Calculated properties

compound & symmetry & functional & result \\
\hline
CsZnO & Immm, no. 71 & r2SCAN+rVV10 & calculated least direct gap 1.21 eV \\
BaAg₂GeF₈ & P2/m, no. 10 & r2SCAN meta-GGA & mean Bader charge (Ag) 0.80 e; mean Bader charge (Ba) 1.73 e; mean Bader charge (Ge) 2.79 e; mean Bader charge (F) -0.77 e \\